{"formula": "Pt₃Cu₂", "sg": "P4/m", "case": "Va(Pt)⁰ (next to 6 Cu and 6 Pt), Pt-rich limit, 30-atom supercell", "xc": "r²SCAN", "defect formation energy [eV]": 1.30}
{"formula": "Y3NiIn3Si2", "sg": "P31m", "case": "neutral Ni-on-In antisite, 27-atom cell, from the pure elements", "xc": "DFT-LDA", "remark": "doubtful: it includes the strain energy of another functional's geometry", "defect formation energy [eV]": 0.46}
{"formula": "W₃GeSi₅", "sg": "Fmm2", "case": "Va(W)⁰ (next to 1 Ge and 9 Si), 27 atoms per supercell, pure elements as reference", "xc": "r²SCAN", "defect formation energy [eV]": 3.32}
{"formula": "Ca2MnSnSe4", "sg": "P2/m", "case": "neutral O interstitial, 32-atom cell, from the pure elements", "xc": "BEEF-vdW", "remark": "doubtful: it includes the strain energy of another functional's geometry", "defect formation energy [eV]": -0.83}